Computed values

According to r2SCAN, Na2Al2Po3Te (Fmm2) has a ρ of 5.671 g/cm^3, an avg. NN distance rNN of 2.899 Å, a lattice parameter a of 6.999 Å, a lattice parameter b of 11.98 Å, a cell length c of 11.94 Å and a mean bond length at the Po site for 2-fold coordination of 2.743 Å.
At the r2SCAN level, Rb4H3Cl (Pm-3m) shows a ρ of 2.543 g/cm^3, an avg. NN distance rNN of 3.143 Å, a lattice parameter a of 6.285 Å, a mean bond length at the Cl site for 6-fold coordination of 3.143 Å and a mean bond length at the H site for 6-fold coordination of 3.143 Å.
At the r2SCAN level, SnMg4Te5 (I4/mmm) shows a ρ of 5.122 g/cm^3, an avg. NN distance rNN of 2.961 Å, a lattice parameter a of 4.292 Å, a cell length c of 30.06 Å and an average distance from the Mg site to its 6 nearest neighbors of 3.016 Å.
At the HSE06 level, Ta2ScLuO8 (I-4m2) shows a ρ of 7.217 g/cm^3, an avg. NN distance rNN of 1.893 Å, a lattice parameter a of 7.027 Å, a cell length c of 6.614 Å and an average distance from the Ta site to its 4 nearest neighbors of 1.839 Å.
According to r2SCAN, Al2Ga4Sb3P3 (P3m1) has a ρ of 4.445 g/cm^3, an avg. NN distance rNN of 2.460 Å, a lattice parameter a of 4.094 Å, a cell length c of 20.36 Å and an average distance from the Sb site to its 4 nearest neighbors of 2.602 Å.
At the r2SCAN level, NbHfC (Pmn2_1) shows a ρ of 10.32 g/cm^3, an avg. NN distance rNN of 2.215 Å, a lattice parameter a of 3.250 Å, a lattice parameter b of 5.318 Å, a cell length c of 5.275 Å and an average distance from the Nb site to its 3 nearest neighbors of 2.198 Å.
According to r2SCAN, ScYO3 (Imma) has a ρ of 4.829 g/cm^3, an avg. NN distance rNN of 2.109 Å, a lattice parameter a of 5.605 Å, a lattice parameter b of 8.101 Å, a cell length c of 5.509 Å and a minimum pair distance r_min around Sc sites of 2.063 Å. Experiment gives ScYO3 (perovskite, Pnma) a density of 4.931 g/cm³ (from unit-cell volume).
According to r2SCAN, SnCu2GeP4 (I-4) has a ρ of 4.641 g/cm^3, an avg. NN distance rNN of 2.301 Å, a lattice parameter a of 5.414 Å, a cell length c of 10.80 Å and an average distance from the Ge site to its 4 nearest neighbors of 2.345 Å.
At the r2SCAN level, Al3GaAs4 (P-43m) ((001) in-plane biaxial strain of -3%) shows a ρ of 4.234 g/cm^3, an avg. NN distance rNN of 2.430 Å, a shortest Ga–neighbor distance in the first coordination shell of 2.436 Å, a maximum first-shell bond length around gallium of 2.436 Å and a perpendicular strain ε⊥ along the (001) normal of 2.741 %.
At the r2SCAN level, Ta3NbCN3 (P3m1) shows a ρ of 13.08 g/cm^3, an avg. NN distance rNN of 2.217 Å, a lattice parameter a of 2.966 Å, a cell length c of 11.50 Å and an average distance from the Ta site to its 6 nearest neighbors of 2.230 Å.
At the r2SCAN level, Zn4BeSeTe4 (Imm2) shows a ρ of 5.471 g/cm^3, an avg. NN distance rNN of 2.512 Å, a lattice parameter a of 4.191 Å, a lattice parameter b of 21.09 Å, a cell length c of 5.906 Å and an average distance from the Be site to its 4 nearest neighbors of 2.430 Å.
At the HSE06 level, MoLi3S3F3 (R3) shows a ρ of 2.910 g/cm^3, an avg. NN distance rNN of 2.056 Å, a lattice parameter a of 5.568 Å, a cell length c of 17.21 Å and an average distance from the S site to its first coordination shell of 2.137 Å.